Within LDA, NbTaNa2O6 (R-3) is found to have a formation energy from the elements of -2.94 eV/atom.

MoW2O9 (Cmmm) (pressurized to 2.5 GPa) was studied in PET-OMAD-S (machine-learned potential), where its V/N equals 14.8 Å³ per atom.

SrCaFeTaO6 (F-43m) was studied in SCAN, where its maximum local spin moment equals 4.156 μ_B.

Within PBE, TiZrLaKO6 (P2/m) (pressurized to 1.5 GPa) is found to have a maximum first-shell Zr–neighbour separation r_max of 2.115 Å and a dilatation ΔV/V of -0.919 %.

Hf4Bi2LiNaO12 (Pm) was studied in MACE-MPA-0 (machine-learned potential), where its formation energy from the elements equals -2.85 eV/atom.

Within PBEsol, Sc4Te2Se (R-3m) ((0001) plane strained biaxially by -1%) is found to have a computed band gap of 0.00 eV.

Within SevenNet-l3i5 (machine-learned potential), Hf4Bi2NaKO12 (Pmm2) ((100) plane strained biaxially by -1%) is found to have an E_strain of 2.190 meV per atom and a half-trace of the in-plane stress tensor (compression negative) of -2.484 GPa.

Within r2SCAN+rVV10, Re2S3Se (P3m1) is found to have an electronic DOS in a window of about ±0.2 eV centered on the Fermi energy of 0.931 states/eV per atom.

MnLi2Cl4 (Fmmm) was studied in PBEsol (remark: doubtful), where its hole effective mass (harmonic mean over directions) equals 3.394 m₀.

GaIn2AlO6 (R3) (-4.5% (0001) biaxial strain, out-of-plane dimension fixed) was studied in PBE, where its E_strain equals 74.02 meV per atom and its half-trace of the in-plane stress tensor (compression negative) equals -25.93 GPa.

Within HSE06+D3(BJ), Au2AgN (P4/mmm) ((001) plane strained biaxially by +1%) (remark: doubtful: it includes the strain energy of another functional's geometry) is found to have an E_strain of 3.910 meV per atom.

As measured, unstrained TiH2 (phase not stated) has a band gap of 0 eV (a metal, no gap). Within r2SCAN, epsilon-TiH2 (I4/mmm) ((001) plane strained biaxially by +1.6%) is found to have a computed band gap of 0.00 eV.

Al2InN3 (Cm) was studied in PBE, where its electron effective mass equals 0.22 m₀.

Within PBE, NiTa4P (P4/mcc) is found to have a V/N of 15.7 Å³ per atom.

AgMn (Pm-3m) (lattice fixed to that of CdAg) was studied in PBEsol, where its magnetization M equals 2.10 μB per atom.

Within mBJ, Al2LuLaO6 (P-3m1) is found to have a hole effective mass (harmonic mean over directions) of 3.106 m₀.

HfSiC2 (R3m) was studied in r2SCAN, where its computed band gap equals 1.58 eV.

Within r2SCAN, Sn2ZrTiO6 (Pmm2) (on the lattice of Pb2ZrTiO6) (remark: doubtful: the result may have an error that comes from the set-up or the analysis) is found to have an electron effective mass of 0.53 m₀.

InGa2Al3P6 (Cm) (+1.6% uniaxial strain along [001]) was studied in PBEsol, where its V/N equals 21.2 Å³ per atom.

Ti2Si3C3Sn2 (R3m) was studied in rev-vdW-DF2, where its formation energy from the elements equals 0.41 eV/atom.

PtPdNi2Ge4 (Pm) was studied in BLYP, where its electronic DOS in a window of about ±0.2 eV centered on the Fermi energy equals 0.316 states/eV per atom.

Within PBE+D3(BJ), MoWS3Se (P3m1) (uniaxial strain ∥ [0001]: -2.4%) is found to have a lattice parameter a of 3.186 Å, a c-axis length of 23.95 Å, a calculated density of 7.180 g/cc, an avg. NN distance r_NN of 2.423 Å, a distance from tungsten to the closest atom in its first coordination shell of 2.404 Å and a maximum first-shell W–neighbour separation r_max of 2.524 Å.

MoReSe4 (P-6m2) was studied in rev-vdW-DF2, where its electronic DOS in a window of about ±0.2 eV centered on the Fermi energy equals 0.620 states/eV per atom.

TaBiSn2O6 (Fm-3m) was studied in PBEsol, where its calculated density equals 7.879 g/cc, its avg. NN distance r_NN equals 2.207 Å, its lattice parameter a equals 8.480 Å and its mean distance between the bismuth site and the 6 closest atoms equals 2.270 Å.

Within LDA, CaCu5-type LaNi5 (P6/mmm) (+1% biaxial strain in the (0001) plane) is found to have an electronic DOS in a window of about ±0.2 eV centered on the Fermi energy of 1.039 states/eV per atom, a spin polarization near E_F of -20.50 %, a maximum local spin moment of 0.267 μ_B, an E_strain of 2.531 meV per atom and a half-trace of the in-plane stress tensor (compression negative) of 2.713 GPa.

In3Al5Au4 (P-42m) was studied in r2SCAN+SOC (remark: doubtful: it includes the strain energy of another functional's geometry), where its formation energy from the elements equals -0.41 eV/atom.

Within r2SCAN, Hf3N2O3 (Cmcm) (-0.75% uniaxial strain along [100]) is found to have an electron effective mass of 0.94 m₀.

Within RPBE, Al2In2YN5 (Cm) (uniaxial strain ∥ [010]: +1%) is found to have a hole effective mass (harmonic mean over directions) of 1.853 m₀.

SrBa3O4 (Pm-3m) (under +2.25% shear between [110] and [001]) was studied in revPBE, where its computed lowest direct band-gap energy E_dir equals 2.304 eV.

NiPdSi4 (R-3m) was studied in LDA (remark: doubtful: it includes the strain energy of another functional's geometry), where its formation energy from the elements equals -0.35 eV/atom.

Within r2SCAN, ZrHfSe4 (C2/m) is found to have a computed lowest direct band-gap energy E_dir of 0.432 eV.

Ti2SnBaO6 (Pmm2) was studied in SevenNet-0 (machine-learned potential), where its lowest optical phonon frequency at Γ (imaginary shown as negative) equals -91.15 1/cm.